First-principles data

methylated amorphous SiO2 (a model of SiOCH), with 2.8 Si-CH3 and 1.4 OH per nm², carrying the product of O-H* + Ru(EtCp)(dmpd) → O-Ru(EtCp)* + Hdmpd, reaction Ru(EtCp)* + H2 → RuH* + EtCpH, 1.45 nm² cell; ωB97M-V//r2SCAN+rVV10 (remark: not checked against measurements; from a constrained structure, not a true saddle; one patch of a glass that a learned potential made; the precursor's own reaction is doubtful; the slab may have a lower form); activation barrier (from the adsorbed state) 0.96 eV; transition-state energy (relative to the separated reactants) 0.49 eV
Si(100)-(2×1), with one H on each dimer atom, etch step Cl2(g) → Cl (on a further Si) + Cl (on the site's own Si and its neighbour Si), with the surface's Si-Si (the named bond) parted (the first reaction of Cl2 near the Si-Si dimer bond of (*Si)2(*SiH)SiCl), 1.18 nm² cell; HSE06-D3(BJ)//r2SCAN+rVV10 (remark: r2SCAN+rVV10 missed its lab check on barriers; another bond may react more easily); activation barrier (from the adsorbed state) 0.58 eV; transition-state energy (relative to the separated reactants) 0.28 eV; reverse barrier 1.87 eV; overall barrier (largest rise from any state to a later one) 0.58 eV